First-principles data

Q: What does r²SCAN give for a (010)-oriented surface of SrZn$_2$F$_6$ [C2/m, #12] (4.0 Å film)?
A: The electron affinity is 2.7 eV.

Task: estimate the r²SCAN result for a (11$\bar{2}$0)-oriented surface of Y$_2$NiAs$_2$ [P6$_3$/mmc, #194] (4.0 Å film).
Answer: electron affinity 3.5 eV

Experiment gives AlN (wurtzite, P63mc) an electron affinity of 1.9 eV (298 K).
Task: estimate the HSE06 result for a (110)-oriented surface of aluminum nitride [P4$_2$/mnm, #136] (16.8 Å film).
Answer: electron affinity 2.8 eV

Q: What does TASK give for a (11$\bar{2}$0)-oriented surface of LiAuC$_2$ [P$\bar{6}$m2, #187] (16.9 Å film)?
A: The electron affinity is 4.2 eV.

Q: What does r²SCAN give for the (100) surface of Ga2Al3P5 [C2] (12.9 Å film)?
A: The electron affinity is 4.6 eV.

Q: What does LDA give for a (100) film of CaAl2Se4 (about 7 Å thick (on the ordered crystal's own axes))?
A: The electron affinity is 3.5 eV.

Q: What does r²SCAN give for a (100)-oriented surface of ordered Cd$_{0.5}$Zn$_{0.5}$S [P$\bar{4}$m2, #115] (5.9 Å film)?
A: The electron affinity is 3.7 eV.

Task: estimate the r²SCAN result for a (010)-oriented surface of CaLaAgTe$_3$ [P2$_1$/m, #11] (4.3 Å film).
Answer: electron affinity 3.6 eV

Q: What does HSE06 give for a (010)-oriented surface of Cu$_2$HgGeS$_3$Se [Cm, #8] (3.9 Å film)?
A: The electron affinity is 4.2 eV.

Task: estimate the PBEsol result for a (100)-oriented surface of SnGe$_2$ [I$\bar{4}$m2, #119] (4.2 Å film, hydrogen-capped).
Answer: electron affinity 3.7 eV

Task: estimate the HSE03+SOC result for a (11$\bar{2}$0)-oriented surface of CaCuSb [P6$_3$/mmc, #194] (4.4 Å film).
Answer: electron affinity 2.9 eV

Q: What does r²SCAN give for a (010)-oriented surface of ordered Hg$_{0.25}$Zn$_{0.75}$Te [Cm, #8] (8.7 Å film)?
A: The electron affinity is 3.6 eV.